compound; space group; case; functional; adhesion energy per unit area on MgO(001) from a machine-learned interatomic potential (geometry optimized with the same potential, not DFT) [J m-2]; wetting ratio W_ad/2γ with MgO(001) (ML potential at its own optimized geometry, not DFT-optimized); interfacial energy with MgO(001) from a machine-learning potential (structure relaxed with the potential, not DFT) [J m-2]
NiAs-type nickel(II) telluride; -; partner: MgO(001); a learned potential, on a structure that it relaxed and DFT didn't; 0.26; 0.25; 1.45
Sc5GeTe4; I4/m; partner: MgO(001); a learned potential, on a structure that it relaxed and DFT didn't; 0.29; 0.25; 1.46
VPd2; Immm, no. 71; partner: MgO(001), face: (1 1 0); a learned potential, on a structure that it relaxed and DFT didn't; 0.74; 0.16; 2.77
Co2Sn3S3; R-3; partner: MgO(001); a learned potential, on a structure that it relaxed and DFT didn't; 0.18; 0.070; 2.20